First-principles data

r2SCAN+rVV10 run on aniline adsorbed on bare α-MoO3(010), coverage 0.77 × 10¹⁴ cm⁻², molecular state (remark: the gap nearly closes, so it's sensitive to the cell and method) finished: surface preparation energy (distortion to the adsorption geometry) = 0.07 eV, energy cost of distorting the adsorbate from its free geometry to its adsorbed geometry = 0.07 eV, interaction term of the adsorption energy, with adsorbate and surface in their deformed geometries = -0.90 eV, nonlocal correlation contribution to the adsorption energy (dispersion) = -0.29 eV
HSE06 ΔSCF on r2SCAN+rVV10 geometries run on OH-terminated amorphous SiO2 (4.1 OH nm⁻²), surface O atom (bonded to Si, and to Ga of the adsorbate; 0.4 Å below the adsorbate-free surface's top heavy atom) beside the adsorbed product of the step O-H* + (O)2GaEt* → (O)3Ga* + C2H6 (earlier: GaEt3 binds at O-H and loses Et as C2H6, then the grafted group loses Et as C2H6 to another O-H), areal coverage of 0.69 per square nanometer (remark: its lab check passed, but had no case like this; one small patch, and a learned potential made the glass; the surface is metastable, as it has a lower form; the product may have lower forms) finished: O 1s core-level binding energy (CLBE, from the surface's pre-adsorption vacuum level, aligned to one measured peak) = 537.26 eV, O 1s binding energy shift relative to the substrate peak = -0.91 eV
r2SCAN run on amorphous In-Ga-Zn oxide (In:Ga:Zn = 2:3:1), O atom (bonded to 2 In and 2 Ga; 3.77 Å from the defect) at interstitial H (charge -1; as H on metal; nearest metals Zn at 1.6 Å, Ga at 1.9 Å, Zn at 2.3 Å, Ga at 2.8 Å and Ga at 3.0 Å) (remark: not checked against measurements; a learned potential made the glass; usually not the lowest form at this charge; without the cell's charged background, about 0.2 eV higher per unit of positive charge; with the core hole its sign may differ) finished: O 1s binding energy shift in the initial-state approximation, relative to the O mean in the pristine film = 0.26 eV, O 1s binding energy shift without final-state effects, relative to the same atom in the absence of the defect = -0.38 eV
PBEsol ΔSCF on r2SCAN+rVV10 geometries run on bare Si(100), with buckled dimers (p(2×2)), Co atom (bonded to 3 C and N, and to Si of the surface) of intact adsorbed Co(CO)3(NO), coverage 0.85 per nm² (remark: its lab check passed, but had no case like this; its calibration, in a metal, may not carry over; less sure for a transition metal in a compound) finished: Co 2p3/2 core-level binding energy (CLBE, from the surface's pre-adsorption vacuum level, aligned to one measured peak) = 785.06 eV
ωB97M-V//ωB97X-D3(BJ) run on CClI3⁺(g) dissociating from its rearranged geometry to CI3(g) and Cl⁺(g) (remark: not checked against measurements) finished: energy of dissociation at 0 K = 6.74 eV
rev-vdW-DF2 run on CH3OH adsorbate on the Ru(0001) slab with a pre-existing adlayer of 1.9 Cp rings/nm², in-plane cell area 1.59 nm² finished: nearest surface Ru distance from adsorbate O = 2.30 Å, C–H bond length in the adsorbate = 1.10 Å, C–O bond length in the adsorbate = 1.44 Å, O–H bond length in the adsorbate = 0.98 Å
r2SCAN+rVV10 run on a free-standing (010) film of 6 cation layers cut from polar orthorhombic (Pca21) HfO2, polar axis c, with 2 × (O replaced by NH) on each face per 26 Å² cell (remark: not checked against measurements) finished: expansion (+) or contraction (−) of the 1–2 cation layer spacing relative to bulk (numbering starts at the outermost layer, both faces averaged) = 0.9 %, expansion (+) or contraction (−) of the 2–3 cation layer spacing relative to bulk (numbering starts at the outermost layer, both faces averaged) = 0.0 %, expansion (+) or contraction (−) of the 3–4 cation layer spacing relative to bulk (numbering starts at the outermost layer, both faces averaged) = 0.2 %
r2SCAN + T-matrix and Boltzmann transport run on alpha-Ga2O3 (space group R-3c), vacancy on O's site, neutral, 1e20 defects/cm³, averaged over directions (remark: this method missed its lab check; may not be converged in the phonon mesh; the change in the bonds probably reaches beyond the atoms calculated; a lower structure may have been missed; this charge state may not be the stable one) finished: LTC at room temperature with a 20 nm boundary MFP = 5.53 W/(m·K), LTC at room temperature with a 100 nm boundary MFP = 8.31 W/(m·K), LTC at room temperature with a 1000 nm boundary MFP = 11.7 W/(m·K)
ωB97M-V//PBE0-D3(BJ) run on the gas-phase reaction SbMe2Cl → SbMe2 + Cl finished: bond dissociation enthalpy (BDE) at 298 K = 348.1 kJ/mol, reaction Gibbs free energy at 298 K and 1 bar = 310 kJ/mol, reaction Gibbs free energy at 500 K and 1 bar = 284 kJ/mol, reaction Gibbs free energy at 700 K and 1 bar = 258 kJ/mol
ωB97M-V/C-PCM//B3LYP-D4 run on aqueous reaction CH3C(O)OOH + H13FSi9 (SMILES F[Si]12[SiH2][SiH]3[SiH2][SiH]([SiH2][SiH]1[SiH2]3)[SiH2]2) → CH3COOH + H13FOSi9 (SMILES F[Si]12O[SiH]3[SiH2][SiH]([SiH2][SiH]([SiH2]3)[SiH2]1)[SiH2]2), purely implicit solvation in pure water, undissociated molecules at 1 M (remark: checked against only a few measurements) finished: free energy of reaction ΔGr (T = 25 °C) = -510.0 kJ/mol
ωB97M-V/SMD//B3LYP-D4 run on the aqueous cleavage of the Si-B bond of SiH2(OH)-BH3⁻ (a cluster model of boron-doped silicon) by HF2⁻, 3 further explicit waters, etchant at 1 mol/L, direct path with no adduct (remark: this method missed its lab check; continuum solvation is poor at so high a charge) finished: Eel(reactant complex) − Eel(separated reactants) = -34.4 kJ/mol, electronic energy of the first transition state relative to the separated reactants (H transfer) = 56.6 kJ/mol, electronic energy of the intermediate relative to the separated reactants (with the bond whole) = -14.5 kJ/mol, electronic energy of the second transition state relative to the separated reactants (Si-F forms and Si-B breaks) = -1.4 kJ/mol, ΔE_elec of the product complex vs. separated reactants = -163.9 kJ/mol
PBE0-D3(BJ)/SMD//B3LYP-D4 with 12 explicit outer waters run on aqueous half-reaction [Ce(HO2)3(H2O)4]⁺ + e⁻ ⇌ [Ce(HO2)3(H2O)3] + H2O, ligand, in any protonation state: peroxide (remark: the method's mean absolute error on like measurements is 0.19 V) finished: standard reduction potential E° versus the standard hydrogen electrode = 0.97 V